According to SevenNet-0 (machine-learned potential), ZnTi5Ge2 (#139) has a ΔHf of -0.42 eV/atom.
At the EV93 level, MnPd (P4/mmm) (+2% biaxial strain in the (001) plane) (remark: not the ground state) shows a net magnetic moment μ of 2.23 μB/atom.
According to GGA-PBEsol, TiIrCoCu (F-43m) (on the lattice of TiIrCoAl) has a B0 of 188 GPa.
According to r²SCAN, NiCo4Fe4Mn (#99) (+3% [110] uniaxial strain, lateral dimensions fixed) has a net magnetic moment μ of 2.17 μB/atom.